r²SCAN+rVV10 run on tin(II) bromide iodide (Pnma) finished: crystallographic density Dx = 4.84 g/cm^3, formation energy with respect to competing phases = 36 meV/atom, atomization energy per atom = 2.79 eV/atom
r²SCAN+rVV10 run on RhLa2I2 (R-3m) finished: crystallographic density Dx = 6.12 g/cm^3, atomization energy per atom = 4.72 eV/atom, N(EF) = 0.61 per eV per atom
r²SCAN run on Ir2CaP2 (I4/mmm), spin-unpolarized finished: crystallographic density Dx = 10.33 g/cm^3, atomization energy per atom = 5.47 eV/atom, N(EF) = 0.39 per eV per atom
r²SCAN run on Co3LuB2 (P6/mmm), spin-unpolarized finished: crystallographic density Dx = 9.95 g/cm^3, atomization energy per atom = 5.58 eV/atom, N(EF) = 0.509 per eV per atom
r²SCAN+U run on TiCo3La4O12 (P-1) finished: crystallographic density Dx = 6.75 g/cm^3, formation energy with respect to competing phases = -3 meV/atom
r²SCAN+rVV10 run on Rb2O (Pnma) finished: crystallographic density Dx = 4.51 g/cm^3, formation energy with respect to competing phases = 7 meV/atom, atomization energy per atom = 2.62 eV/atom; vs measured: Rb2O (Fm-3m): density 4 g/cm³, cohesive energy 177.8 kcal/mol, or 2.57 eV per atom (atomization energy per formula unit)
GGA-PBE run on Fe2MgSiO6 (P-1) finished: crystallographic density Dx = 4.01 g/cm^3, formation energy with respect to competing phases = 42 meV/atom, atomization energy per atom = 5.46 eV/atom
r²SCAN+rVV10 run on NbPaO4Cl2 (P-1), spin-unpolarized finished: crystallographic density Dx = 4.84 g/cm^3, atomization energy per atom = 6.39 eV/atom
GGA-PBEsol run on TlBiO2 (I-4) finished: crystallographic density Dx = 7.83 g/cm^3
r²SCAN run on Mn3Co2NaO8 (C2/m) finished: crystallographic density Dx = 4.98 g/cm^3, atomization energy per atom = 4.86 eV/atom
r²SCAN run on NiCaCs2F6 (Fm-3m) finished: crystallographic density Dx = 4.88 g/cm^3, formation energy with respect to competing phases = 10 meV/atom, atomization energy per atom = 4.49 eV/atom
r²SCAN run on RbAgO (I4/mmm) finished: crystallographic density Dx = 4.75 g/cm^3, atomization energy per atom = 3.01 eV/atom
r²SCAN run on B33 NiHf finished: crystallographic density Dx = 12.32 g/cm^3, formation energy with respect to competing phases = -76 meV/atom, atomization energy per atom = 6.01 eV/atom, N(EF) = 0.56 per eV per atom
r²SCAN+U run on CoFe3Mo4O16 (Cm) finished: crystallographic density Dx = 4.37 g/cm^3, formation energy with respect to competing phases = 17 meV/atom
r²SCAN run on ZnRaTe2 (Cmc21) finished: crystallographic density Dx = 6.24 g/cm^3, formation energy with respect to competing phases = 63 meV/atom, atomization energy per atom = 3.09 eV/atom
r²SCAN+D4 run on vanadium pentabromide (Pmmn) finished: crystallographic density Dx = 3.77 g/cm^3, formation energy with respect to competing phases = 54 meV/atom
r²SCAN run on SnHgCs2 (P3121) finished: crystallographic density Dx = 4.85 g/cm^3, formation energy with respect to competing phases = 47 meV/atom, atomization energy per atom = 1.58 eV/atom
r²SCAN run on lithia (Cmcm) finished: crystallographic density Dx = 1.96 g/cm^3, formation energy with respect to competing phases = 56 meV/atom, atomization energy per atom = 3.92 eV/atom; vs measured: Li2O (Fm-3m): density 2013 kg/m³ (298 K), cohesive energy 4.01 eV per atom (heats of formation)
r²SCAN+rVV10 run on CsLiSiP2 (I-4m2) finished: crystallographic density Dx = 3.45 g/cm^3, formation energy with respect to competing phases = 78 meV/atom, atomization energy per atom = 3.42 eV/atom
GGA-PBE run on Ag4Sc (I4/m) finished: crystallographic density Dx = 8.67 g/cm^3, formation energy with respect to competing phases = -22 meV/atom, atomization energy per atom = 3.06 eV/atom, N(EF) = 0.39 per eV per atom
r²SCAN+U+rVV10 run on Fe4Br7F3 (P1) finished: crystallographic density Dx = 4.19 g/cm^3, formation energy with respect to competing phases = 38 meV/atom
r²SCAN run on MnRh2S4 (Fd-3m) finished: crystallographic density Dx = 5.15 g/cm^3, formation energy with respect to competing phases = -6 meV/atom, atomization energy per atom = 4.48 eV/atom
GGA-PBE run on cubic hafnium dioxide finished: crystallographic density Dx = 10.56 g/cm^3, formation energy with respect to competing phases = 94 meV/atom, atomization energy per atom = 7.59 eV/atom; vs measured: density 10.3 g/cm³ (fluorite, high-temperature phase); HfO2 (phase not stated): cohesive energy 7.815 eV per atom (heats of formation)
r²SCAN run on ReCa2LiH6 (Fm-3m) finished: crystallographic density Dx = 4.73 g/cm^3, atomization energy per atom = 3.30 eV/atom
GGA-PBEsol run on CsNa2Pb2Cl7 (I4/mmm) finished: crystallographic density Dx = 3.85 g/cm^3
GGA-PBE run on KMnBiTe (Cmmm) finished: crystallographic density Dx = 5.44 g/cm^3, formation energy with respect to competing phases = 178 meV/atom, atomization energy per atom = 2.75 eV/atom, N(EF) = 0.27 per eV per atom
GGA-PBE run on K2FeCl6 (Fm-3m) finished: crystallographic density Dx = 2.41 g/cm^3, formation energy with respect to competing phases = 21 meV/atom, atomization energy per atom = 2.97 eV/atom, N(EF) = 0.39 per eV per atom
r²SCAN+rVV10 run on Bi8Se9 (R-3m) finished: crystallographic density Dx = 7.82 g/cm^3, formation energy with respect to competing phases = 4 meV/atom, atomization energy per atom = 3.01 eV/atom, N(EF) = 0.04 per eV per atom
r²SCAN run on Co2PaSi2 (I4/mmm) finished: crystallographic density Dx = 9.31 g/cm^3, formation energy with respect to competing phases = 197 meV/atom, atomization energy per atom = 5.55 eV/atom, N(EF) = 0.84 per eV per atom
r²SCAN run on Ir4NiY (P6/mmm) finished: crystallographic density Dx = 15.47 g/cm^3, formation energy with respect to competing phases = 64 meV/atom, atomization energy per atom = 6.59 eV/atom, N(EF) = 0.84 per eV per atom
r²SCAN run on YPaB8 (Cmmm) finished: crystallographic density Dx = 6.67 g/cm^3, formation energy with respect to competing phases = 16 meV/atom, atomization energy per atom = 6.64 eV/atom, N(EF) = 0.28 per eV per atom
r²SCAN run on Pt2PdK2Se4 (Fmmm) finished: crystallographic density Dx = 6.18 g/cm^3, formation energy with respect to competing phases = 17 meV/atom, atomization energy per atom = 3.82 eV/atom